TaCo5 [No. 65]
functional: LDA
density of states within about 0.2 eV of the Fermi level: 1.169 states/eV per atom
spin polarisation near the Fermi level: -35.57 %
largest spin moment on one atom: 1.116 μB

K2CdSnS4 [I-42m]
functional: r²SCAN+D3(BJ)-ATM
mean electronic relative permittivity: 4.490
long-wavelength refractive index (mean over directions): 2.119
birefringence (extraordinary less ordinary index): 0.275

RbInS2 [No. 140]
functional: r²SCAN
hole mass (harmonic mean over directions): 0.835 m_e

ordered Ba0.5Sr0.5NbO3 [No. 225]
functional: PET-OMat-S (machine-learned potential)
volume: 14.0 Å³/atom

RbCs2OCl [No. 127]
functional: HSE06
theoretical band gap: 1.71 eV

ordered Mo0.25W0.75 [No. 71], at the lattice parameters of TaW3
functional: EAM (force field)
lowest optical phonon at the zone centre (negative if imaginary): 131.1 cm⁻¹

KInO2 [R-3m]
functional: r²SCAN+D4
remark: without LO-TO splitting
highest zone-center phonon: 491 cm-1

Ga2AlAs3 [No. 20]
functional: DD-RSH-CAM
theoretical smallest direct gap: 1.875 eV

KLi2F3 [Immm]
functional: MS1
volume: 11.6 Å³/atom

ordered Ga0.8Al0.2As [No. 119]
functional: PET-OMAD-S (machine-learned potential)
remark: without LO-TO splitting
highest zone-center phonon: 371 cm-1

Au2SiSe3 [No. 36]
functional: r²SCAN
lowest optical phonon at the zone centre (negative if imaginary): 31.64 cm⁻¹

CaBiN [No. 59]
functional: PBEsol
density of states within about 0.2 eV of the Fermi level: 0.182 states/eV per atom

TaPt8 [No. 139], uniaxial strain ∥ [100]: -1.6%
functional: EAM (force field)
energy relative to the unstrained cell: 1.872 meV/atom
uniaxial stress, positive in tension: -2.519 GPa

ordered Ga0.75Al0.25P0.5As0.5 [No. 25]
functional: r²SCAN
volume: 21.5 Å³/atom

TiRu2RhAl2 [No. 65], uniaxial strain ∥ [010]: -1.2%
functional: LDA
density of states within about 0.2 eV of the Fermi level: 0.419 states/eV per atom

La2W4Pb3SiC2 [No. 107]
functional: MACE-MPA-0 (machine-learned potential)
bulk modulus: 118 GPa